First-principles data

Compound	Symmetry	Case	Functional	Result
V3Zn2N	P4132	(001) surface, 6.5 Å film	r²SCAN+rVV10	surface energy 3.16 J/m2
monoclinic Li$_2$BaSiSSe$_3$	Cm	Cl at the Se position (site 1 of 2), 1 in every 12 substituted	HSE06	cell length a 8.379 angstrom; length of lattice vector b 9.704 angstrom; unit-cell parameter c 6.263 angstrom; mean shortest interatomic distance from the doping site 2.572 angstrom; change in average atomic volume 0.845 %
tetragonal TiAl$_3$N$_4$	I4/mmm	-	PBEsol	D(E) averaged from about 0.4 eV below to about 0.4 eV above E$_F$ 0.266 states/eV per atom
NiTa$_2$S$_6$	-	free-standing 2D crystal	r²SCAN	work function Φ 5.63 eV
AgFeZr2F11	C2/m	Lu substituting for Zr, 1 in 4	PBEsol+DMFT	largest paramagnetic-state d-shell local moment at long times 3.889 μ_B; largest instantaneous d-shell magnetic moment 3.903 μ_B
tetragonal K$_2$YScTe$_8$	P422	-	HSE06	volumetric mass density 5.110 g/cm3; mean nearest-neighbour (NN) spacing 2.994 angstrom; cell length a 6.755 angstrom; unit-cell parameter c 8.780 angstrom; average distance between Sc and its 8 nearest neighbours 3.077 angstrom; average distance between Y and its 8 nearest neighbours 3.195 angstrom
monoclinic SrCuNiF$_6$	C2	-	HSE06	formation energy from the elements -2.80 eV atom⁻¹
filled skutterudite EuFe$_4$P$_{12}$	-	neutral P antisite on the Fe site, 34-atom supercell, elemental reference states	MACE-MPA-0 (machine-learned potential)	formation energy 2.35 eV
hexagonal HfWRuC	P$\bar{6}$m2	neutral interstitial C, 32-atom supercell, elemental reference states	PBEsol	formation energy -0.01 eV
rhombohedral Sc$_4$PtNi$_2$Au	R$\bar{3}$m	-	SevenNet-0 (machine-learned potential)	Hill-averaged shear modulus G$_H$ 13.34 GPa; Hill-averaged Young's modulus 38.53 GPa; single-crystal elastic constant C11 140.3 GPa; single-crystal elastic constant C12 107.9 GPa; single-crystal elastic constant C13 100.6 GPa; single-crystal elastic constant C33 145.3 GPa
monoclinic Ge$_5$Si(100) surface	C2/m	H-terminated 11.9 Å slab	HSE06	E$_{vac}$ − E$_{CBM}$ 3.15 eV
monoclinic La$_4$SbAs$_2$Te	P2/m	Br at the Te position, 1 in every 4 substituted	SCAN+rVV10	D(E) averaged from about 0.4 eV below to about 0.4 eV above E$_F$ 0.335 states/eV per atom